Simulation summary

Within DD-RSH-CAM, carbon-site yttrium (Y<sub>C</sub>) in silicon carbodiimide nitride [Aea2] is found to have a nearest-neighbour Y–N distance, charge state +3 of 2.21 angstrom, an Y displacement from the ideal lattice site, charge state +3 of 2.16 angstrom, a nearest-neighbour Y–N distance, charge state +1 of 2.12 angstrom, an Y displacement from the ideal lattice site, charge state +1 of 1.86 angstrom, a nearest-neighbour Y–N distance, charge state 0 of 1.95 angstrom and an Y displacement from the ideal lattice site, charge state 0 of 1.71 angstrom.